Computed values

Within GW (G0W0 from PBE), WSiO4 in P-421m is found to have a calculated energy band gap of 0.34 eV.
Br1 N1 Na1 Ti1 in R3m was studied in DFT-PBE (remark: doubtful: it includes the strain energy of another functional's geometry), where its ΔHf equals -1.00 eV atom⁻¹.
Within PET-OMAD-S (machine-learned potential), O4 Ti1 W1 in Pmn2_1 (+2% biaxial strain in the (001) plane) is found to have a total energy per atom referenced to zero strain of 7.527 meV per atom and an average in-plane stress (σxx + σyy)/2 (tensile > 0) of 5.363 GPa.
SnPtSe4 in C2/m (-2.4% biaxial strain in the (100) plane) was studied in PBE+D3(BJ), where its total energy per atom referenced to zero strain equals 9.751 meV per atom and its average in-plane stress (σxx + σyy)/2 (tensile > 0) equals -2.969 GPa.
Within rVV10, Al3 B5 N6 P2 in P3m1 is found to have a calculated minimum direct band gap of 0.285 eV.
Al1 Au1 S3 in Cc was studied in PET-MAD-S 1.6 (machine-learned potential) (remark: without LO-TO splitting), where its highest Γ-point phonon frequency equals 442 1/cm.
A free-standing 2D crystal of Al2 H8 Mg1 (+1% biaxial strain in its plane) was studied in hybrid DFT (HSE06), where its calculated energy band gap equals 5.90 eV.
Mo1 Te8 W3 in P-6m2 (+1.2% uniaxial strain along [11-20]) was studied in rev-vdW-DF2, where its calculated energy band gap equals 0.74 eV.